Simulation summary

Compound  Space group  System  Functional  Result
Fe3 Ni1 (0001) surface  #166  5.7 Å film  LDA  mean density of states in a window of roughly ±0.2 eV centred on E$_{F}$ 1.155 states/eV per atom; degree of spin polarisation around E$_{F}$ -61.05 %; largest local magnetic moment (spin contribution) 3.029 Bohr magnetons
Au5 Cu1 Sn4 (110) surface  #79  11.8 Å film  r²SCAN+SOC  mean density of states in a window of roughly ±0.2 eV centred on E$_{F}$ 0.338 states/eV per atom